Simulation summary

Q: What does PET-OMat-S (machine-learned potential) give for rhombohedral NiPt$_{2}$Co (#166)?
A: The shear modulus (VRH average) is 93.57 GPa, the Hill Young's modulus E$_{H}$ is 243.3 GPa, the C$_{11}$ is 358.1 GPa, the C$_{12}$ is 145.7 GPa, the C$_{13}$ is 117.5 GPa and the C$_{33}$ is 351.0 GPa.